SrTiO3 (perovskite, 8 f.u.) with Er-for-Ti substitution (×2) and O vacancy (×1), most favorable arrangement found, cell and ions relaxed, space group P1, referred to pseudo-cubic axes a ≤ b ≤ c | PBEsol on r2SCAN+rVV10 geometries (remark: not checked against measurements) | mean Born effective charge of Er along a 4.58 e | mean Born effective charge of Er along b 4.48 e | mean Born effective charge of Er along c 4.79 e | mean Born effective charge of O along a -2.72 e | mean Born effective charge of O along b -2.79 e | mean Born effective charge of O along c -2.60 e